First-principles data

1. Nb/N co-doped CaTiO3 perovskite (1 Nb replacing Ti and 1 N replacing O per 8 f.u.), most stable configuration found, fully relaxed, P1 symmetry, pseudocubic a ≤ b ≤ c: PBEsol on r2SCAN+rVV10 geometries (remark: not checked against measurements) average BEC of N along a -2.03 e, bb component of the Born effective charge tensor averaged over N sites -2.05 e, Born effective charge along c averaged over all N ions -6.45 e